DFT results

r²SCAN run on K7PbBi2B15O30 (space group R32, No. 155) finished: electron density-of-states effective mass = 7.2 m0, NC (300 K) = 4.9e+20 cm⁻³, CB1–CB2 separation = 0.10 eV, effective mass of a hole (m*h) = 1.5 m0, density of states effective mass of holes = 1.4 m0, effective DOS Nv (T = 300 K) = 4.1e+19 cm⁻³
r²SCAN+rVV10 run on Ba2ErInS5 (space group Cmc21) finished: electron density-of-states effective mass = 0.36 m0, NC (300 K) = 5.5e+18 cm⁻³, CB1–CB2 separation = 0.31 eV, effective mass of a hole (m*h) = 1.5 m0, density of states effective mass of holes = 1.7 m0, effective DOS Nv (T = 300 K) = 5.8e+19 cm⁻³
r²SCAN+U run on LaMnAl11O19 (space group P6_3mc, No. 186) finished: electron density-of-states effective mass = 30 m0, NC (300 K) = 4e+21 cm⁻³, gap to the next-higher conduction band in the same spin channel = 0.00 eV, effective mass of a hole (m*h) = 3.2 m0, density of states effective mass of holes = 6.4 m0, effective DOS Nv (T = 300 K) = 4.1e+20 cm⁻³
r²SCAN run on Ca2AlTaO6 (space group C2/m, No. 12) finished: electron density-of-states effective mass = 1.4 m0, NC (300 K) = 4.1e+19 cm⁻³, CB1–CB2 separation = 0.14 eV, effective mass of a hole (m*h) = 1.8 m0, density of states effective mass of holes = 3.6 m0, effective DOS Nv (T = 300 K) = 1.7e+20 cm⁻³
r²SCAN run on CuCdPu2O8 (space group Cmmm, No. 65) finished: electron density-of-states effective mass = 1.7 m0, NC (300 K) = 5.6e+19 cm⁻³, gap to the next-higher conduction band in the same spin channel = 0.51 eV, opposite-spin CB edge relative to the overall CB minimum = 1.18 eV, effective mass of a hole (m*h) = 5.7 m0, density of states effective mass of holes = 8.0 m0
r²SCAN+rVV10 run on C14H26AuF6N10Ni2O4P (space group P-1, No. 2) finished: electron density-of-states effective mass = 19 m0, NC (300 K) = 2.1e+21 cm⁻³, gap to the next-higher conduction band in the same spin channel = 0.33 eV, effective mass of a hole (m*h) = 10 m0, density of states effective mass of holes = 6.1 m0, effective DOS Nv (T = 300 K) = 3.8e+20 cm⁻³
r²SCAN run on PbTiO3 (space group R-3, No. 148) finished: electron density-of-states effective mass = 4.4 m0, NC (300 K) = 2.3e+20 cm⁻³, CB1–CB2 separation = 0.16 eV, effective mass of a hole (m*h) = 0.62 m0, density of states effective mass of holes = 0.61 m0, effective DOS Nv (T = 300 K) = 1.2e+19 cm⁻³
r²SCAN run on KAl(SO4)2 (space group C2/m, No. 12) finished: electron density-of-states effective mass = 0.55 m0, NC (300 K) = 1e+19 cm⁻³, CB1–CB2 separation = 1.43 eV, effective mass of a hole (m*h) = 3.0 m0, density of states effective mass of holes = 5.6 m0, effective DOS Nv (T = 300 K) = 3.4e+20 cm⁻³
r²SCAN run on CuNO3 (space group R-3c, No. 167) finished: electron density-of-states effective mass = 3.4 m0, NC (300 K) = 1.6e+20 cm⁻³, CB1–CB2 separation = 0.00 eV, effective mass of a hole (m*h) = 2.7 m0, density of states effective mass of holes = 4.1 m0, effective DOS Nv (T = 300 K) = 2.1e+20 cm⁻³
r²SCAN+U run on La4Mn5Si4O22 (space group C2/m, No. 12) finished: electron density-of-states effective mass = 6.9 m0, NC (300 K) = 4.5e+20 cm⁻³, gap to the next-higher conduction band in the same spin channel = 0.10 eV, effective mass of a hole (m*h) = 12 m0, density of states effective mass of holes = 7.0 m0, effective DOS Nv (T = 300 K) = 4.6e+20 cm⁻³
r²SCAN run on La3OsO7 (space group Cmcm) finished: electron density-of-states effective mass = 2.7 m0, NC (300 K) = 1.1e+20 cm⁻³, gap to the next-higher conduction band in the same spin channel = 0.00 eV, effective mass of a hole (m*h) = 15 m0, density of states effective mass of holes = 12 m0, effective DOS Nv (T = 300 K) = 1.1e+21 cm⁻³
r²SCAN run on TlV2S4 (space group Imm2, No. 44) finished: electron density-of-states effective mass = 3.4 m0, NC (300 K) = 1.6e+20 cm⁻³, gap to the next-higher conduction band in the same spin channel = 0.09 eV, effective mass of a hole (m*h) = 2.9 m0, density of states effective mass of holes = 3.3 m0, effective DOS Nv (T = 300 K) = 1.5e+20 cm⁻³